1. Ir-on-Ir(211) thermal ALD (Ir(hfac)(CO)2 → O3 → H2), doses: 10 Pa for 2 s then 100 Pa for 10 s then 100 Pa for 10 s, with 5 s purges, hfac: hexafluoroacetylacetonate: a mean-field microkinetic model on rev-vdW-DF2 (worse than guessing on published processes) (remark: this model missed its lab check; every site acts as a step edge in the model; the precursor already loosens a ligand as it lands; the model has no sink for the precursor's carbon, so any that stays limits growth; no sign that the precursor is stable; the precursor may go on decomposing, so the real window may end far lower; the film may be impure; near this end, the outcome rests on a by-product's vapour pressure, which is very unsure; near this end, etching may be this functional's error) upper temperature limit of the ALD window (scanned from 50 to 400 °C) 375 °C
2. thermal ALD of Ru on Ru(10-11) from Ru(cymene)(chd), then HCOOH, doses: 10 Pa for 2 s then 100 Pa for 10 s, with 5 s purges, chd: 1,3-cyclohexadiene, cymene: p-cymene: a mean-field microkinetic model on rev-vdW-DF2 (worse than guessing on published processes) (remark: this model missed its lab check; the model has no sink for the precursor's carbon, so any that stays limits growth; no sign that the precursor is stable; rests on which adsorbates are assumed to crowd each other; the precursor may go on decomposing, so the real window may end far lower; the film may be impure) upper temperature limit of the ALD window (scanned from 50 to 400 °C) 400 °C
3. thermal ALD of Ni on the (111) surface of Ni with alternating Ni(Me-amd)2 and N2H4 pulses, precursor first, doses: 10 Pa for 2 s then 100 Pa for 10 s, with 5 s purges, Me-amd: N,N'-dimethylacetamidinate: a mean-field microkinetic model on rev-vdW-DF2 (worse than guessing on published processes) (remark: this model missed its lab check; the model has no sink for the precursor's carbon, so any that stays limits growth; no sign that the precursor is stable; saturation is unsure, as dense layers rebuild the surface; the precursor may go on decomposing, so the real window may end far lower; the film may be impure) upper temperature limit of the ALD window (scanned from 50 to 400 °C) 400 °C
4. CpPtMe3 + O2 thermal ALD process for Pt on Pt(111), doses: 10 Pa for 2 s then 100 Pa for 10 s, with 5 s purges: a mean-field microkinetic model on r²SCAN+rVV10//rev-vdW-DF2 (worse than guessing on published processes) (remark: this model missed its lab check; the precursor already loosens a ligand as it lands; the model has no sink for the precursor's carbon, so any that stays limits growth; no sign that the precursor is stable) upper temperature limit of the ALD window (scanned from 50 to 400 °C) 400 °C
5. Co growth on Co(0001) by thermal ALD with Co(iPr-amd)2 and N2O pulses, in that order, doses: 10 Pa for 2 s then 100 Pa for 10 s, with 5 s purges, iPr-amd: N,N'-diisopropylacetamidinate: a mean-field microkinetic model on optB88-vdW//rev-vdW-DF2 (worse than guessing on published processes) (remark: this model missed its lab check; the precursor already loosens a ligand as it lands; the model has no sink for the precursor's carbon, so any that stays limits growth; no sign that the precursor is stable; saturation is unsure, as dense layers rebuild the surface) upper temperature limit of the ALD window (scanned from 50 to 400 °C) 400 °C
6. rhodium thermal ALD on the Rh(100) surface by alternating Rh(CH2CHCH2)3 and HCOOH pulses, doses: 10 Pa for 2 s then 100 Pa for 10 s, with 5 s purges: a mean-field microkinetic model on rev-vdW-DF2 (worse than guessing on published processes) (remark: this model missed its lab check; the precursor already loosens a ligand as it lands; the model has no sink for the precursor's carbon, so any that stays limits growth; no sign that the precursor is stable; saturation is unsure, as dense layers rebuild the surface; rests on which adsorbates are assumed to crowd each other; the precursor may go on decomposing, so the real window may end far lower; near this end, the cycles swing, perhaps falsely, and their mean is taken) upper temperature limit of the ALD window (scanned from 50 to 400 °C) 400 °C